(101)-oriented alpha-cristobalite SiO2 with a silanol number of 4.9 OH/nm2 (all single silanols), reaction O-H* + SnCl4 → O-SnCl3* + HCl (first ligand exchange), lateral cell size 1.63 nm² | transition-state theory on r2SCAN+rVV10 (remark: this method missed its lab check on barriers; the products lie above the transition state) | log10 of the gas-surface reaction rate per available site (s⁻¹) at a reactant partial pressure of 1 Torr and 100 °C: -2.7 | log10 of the gas-surface reaction rate per available site (s⁻¹) at a reactant partial pressure of 1 Torr and 200 °C: -2.0 | log10 of the gas-surface reaction rate per available site (s⁻¹) at a reactant partial pressure of 1 Torr and 300 °C: -1.6 | log10 of the gas-surface reaction rate per available site (s⁻¹) at a reactant partial pressure of 1 Torr and 400 °C: -1.3 | common logarithm of the rate coefficient in s⁻¹ for reaction from the adsorbed state at T = 100 °C: 1.2 | common logarithm of the rate coefficient in s⁻¹ for reaction from the adsorbed state at T = 200 °C: 3.5